Simulation summary

Within ωB97X-D3(BJ), gaseous Rh(CO)2 is found to have a dipole moment of 0.02 D.